DFT results

| formula | space group | functional | result |
|---|---|---|---|
| NaAcOSe | P4/nmm | DFT (r2SCAN) | EFG Vzz (Na) -0.85 ×10²¹ V/m²; ηQ(Na) 0.00; absolute value of the nuclear quadrupole coupling constant of sodium 2.14 MHz; highest NQR transition frequency for Na 1.07 MHz; EFG Vzz (Ac) 27.7 ×10²¹ V/m²; ηQ(Ac) 0.00 |
| Sr6Au2S | Pnnm | DFT (r2SCAN) | EFG Vzz (S) 0.42 ×10²¹ V/m²; ηQ(S) 0.94; absolute value of the nuclear quadrupole coupling constant of sulfur 0.696 MHz; highest NQR transition frequency for S 0.396 MHz |
| ordered Hf0.75Ti0.25O2 | P-1 | DFT (r2SCAN) | EFG Vzz (Ti) 2.96 ×10²¹ V/m²; ηQ(Ti) 0.28; absolute value of the nuclear quadrupole coupling constant of titanium 17.7 MHz; highest NQR transition frequency for Ti 3.76 MHz |
| CaPtZn2 | Cmcm | DFT (r2SCAN) | EFG Vzz (Ca) 2.85 ×10²¹ V/m²; ηQ(Ca) 0.79; absolute value of the nuclear quadrupole coupling constant of calcium 2.81 MHz; highest NQR transition frequency for Ca 0.563 MHz; EFG Vzz (Zn) 2.73 ×10²¹ V/m²; ηQ(Zn) 0.61 |
| Cs3Ag2CdCl9 | P-3m1 | r²SCAN+rVV10 | EFG Vzz (Ag) -0.24 ×10²¹ V/m²; ηQ(Ag) 0.00; EFG Vzz (Cd) -0.51 ×10²¹ V/m²; ηQ(Cd) 0.00 |
| Zr2AlB2 | Cmmm | DFT (r2SCAN) | EFG Vzz (Zr) -2.86 ×10²¹ V/m²; ηQ(Zr) 0.18; absolute value of the nuclear quadrupole coupling constant of zirconium 12.2 MHz; highest NQR transition frequency for Zr 3.63 MHz; EFG Vzz (Al) -0.49 ×10²¹ V/m²; ηQ(Al) 0.60 |
| ScVRu2 | P4/mmm | DFT (r2SCAN) | EFG Vzz (Sc) 0.89 ×10²¹ V/m²; ηQ(Sc) 0.00; absolute value of the nuclear quadrupole coupling constant of scandium 4.76 MHz; highest NQR transition frequency for Sc 1.02 MHz; EFG Vzz (V) -0.13 ×10²¹ V/m²; ηQ(V) 0.00 |
| Sc4GeSiN | Cmcm | DFT (r2SCAN) | EFG Vzz (Ge) -3.99 ×10²¹ V/m²; ηQ(Ge) 0.01; absolute value of the nuclear quadrupole coupling constant of germanium 18.9 MHz; highest NQR transition frequency for Ge 3.15 MHz; EFG Vzz (Si) -1.58 ×10²¹ V/m²; ηQ(Si) 0.03 |